{"compound": "CH3N(CH)CH3(ads) on Ir(111)", "method": "rev-vdW-DF2", "nearest-neighbour C_ads–Ir_surf distance [Å]": 2.08, "nearest-neighbour N_ads–Ir_surf distance [Å]": 2.17, "d(C–N) in the adsorbate [Å]": 1.49}